DFT results

1. bare IrO₂(110) surface, etch step HF(g) → F (on 1 Ir) + H (on 1 O) (HF splitting its H-F bond, starting over Ir and O), 1.20 nm² cell: r2SCAN+rVV10 (remark: not checked against measurements) reaction energy (from the separated reactants to the product) -2.40 eV
2. the reaction BOC(CF3)(CHC(CF3)(O))* → hfac* + B* on Ir(211), hfac: hexafluoroacetylacetonate: r2SCAN+rVV10//rev-vdW-DF2 (remark: the same calculation in rev-vdW-DF2 missed its lab check) activation barrier from the adsorbed reactant 1.08 eV